{"formula": "Pt8GeSi7", "sg": "Cm", "xc": "PBEsol", "average nearest-neighbor distance at the 10-coordinate Pt site [Å]": 2.674}
{"formula": "PtNi3Ge2Si2", "sg": "Pm", "xc": "PBEsol", "average nearest-neighbor distance at the 10-coordinate Pt site [Å]": 2.599}
{"formula": "Al₈Cu₃Pt", "sg": "#5", "xc": "PBE", "average nearest-neighbor distance at the 10-coordinate Pt site [Å]": 2.604}
{"formula": "Ni₂PtIrSi₄", "sg": "#6", "xc": "PBEsol", "average nearest-neighbor distance at the 10-coordinate Pt site [Å]": 2.599}
{"formula": "Pt2GeSi", "sg": "P21/m", "xc": "PBEsol", "average nearest-neighbor distance at the 10-coordinate Pt site [Å]": 2.703}